Simulation summary

Within PET-OMat-S (machine-learned potential), a neutral vacancy on the N sublattice (V_N) in TaTiCN in R3m (pure-element reservoirs, 28-atom supercell) is found to have an E_f of 1.8 eV.
A neutral vacancy on the Se sublattice (V_Se) (3-fold site) in lacunar spinel GaMo4Se8 (pure-element reservoirs, 26-atom supercell) was studied in GGA-PBEsol, where its E_f equals 3.6 eV.
A neutral vacancy on the Au sublattice (V_Au) in AuLi2P in P-3m1 (+1.2% biaxial strain in the (0001) plane of the ordered structure, 72-atom supercell, referenced to the pure elements) was studied in GGA-PBEsol, where its E_f equals 0.8 eV.
Within PBEsol+D3(BJ), a neutral vacancy on the O sublattice (V_O) in RbO3Cl in R3m (pure-element reservoirs, 35-atom supercell) (remark: doubtful: it includes the strain energy of another functional's geometry) is found to have an E_f of 1.1 eV.
Within GGA-PBEsol, a neutral Sr vacancy in Sr2Ta2O7 in Fd-3m (44-atom cell, from the pure elements) (remark: doubtful: it includes the strain energy of another functional's geometry) is found to have an E_f of 8.3 eV.
A neutral vacancy on the Al sublattice (V_Al) (next to 6 Al, 2 Cu and 4 Mo) in Al5CuMo2 in P4/mmm (pure-element reservoirs, 32-atom supercell) was studied in PET-MAD-S 1.6 (machine-learned potential), where its E_f equals 2.5 eV.
A neutral vacancy on the Zr sublattice (V_Zr) in Zr2CO in R-3m (pure-element reservoirs, 28-atom supercell) was studied in MACE-MPA-0 (machine-learned potential), where its E_f equals 2.8 eV.
Within PW91, a neutral vacancy on the Al sublattice (V_Al) in Al2YLaO6 in R32 (pure-element reservoirs, 40-atom supercell) (remark: doubtful: it includes the strain energy of another functional's geometry) is found to have an E_f of 11.8 eV.
A neutral vacancy on the Y sublattice (V_Y) (site 1 of 4) in AlInY4N6 in P3m1 (pure-element reservoirs, 36-atom supercell) was studied in PET-OMat-S (machine-learned potential), where its E_f equals 8.3 eV.
A neutral vacancy on the C sublattice (V_C) (next to 1 Mo, 3 Ta and 2 W) in MoWTa2C4 in Amm2 (pure-element reservoirs, 24-atom supercell) was studied in GGA-PBE (remark: doubtful: it includes the strain energy of another functional's geometry), where its E_f equals 1.3 eV.
Within r2SCAN+SOC, a neutral W-on-Ta antisite (site 2 of 2) in Ta2WC3 in P21/m (24-atom cell, from the pure elements) (remark: doubtful: it includes the strain energy of another functional's geometry) is found to have an E_f of 2.0 eV.
Within DFT-LDA, a neutral Zn-on-Cd antisite (Zn_Cd) in ordered Cd0.5Zn0.5O in P4/mmm (pure-element reservoirs, 32-atom supercell) (remark: doubtful: it includes the strain energy of another functional's geometry) is found to have an E_f of -1.0 eV.